Simulation summary

We ran DFT (r2SCAN) on Au substituting for Mo in amorphous Mo2C (site average) (remark: not checked against measurements; a learned potential made the glass; some hops end in hardly any well; some hops differ from the host atom's; sites were chosen for an easy hop of the host's atom) and found that its vacancy-assisted diffusion activation energy measured from the Mo self-diffusion value (difference of migration barriers, less the binding to the vacancy) is -1.17 eV.